Na$_{5}$CoSO$_{2}$ in P4/mmm, -1% biaxial strain in the (001) plane; vdW-DF-cx; net moment 0.22 μB per atom
Au$_{4}$Zn in R$\bar{3}$m, -1.2% biaxial strain in the (0001) plane; MACE-MPA-0 (machine-learned potential); volume 17.4 Å³ per atom
Nb2WVO8 in Cmm2; SevenNet-l3i5 (machine-learned potential) (remark: without LO-TO splitting); top optical phonon 748 cm⁻¹
SnCdS2 in P4/mmm; MS2; density of states within about 0.2 eV of the Fermi level 0.171 states/eV per atom; mean Fermi velocity 6.625 10⁵ m/s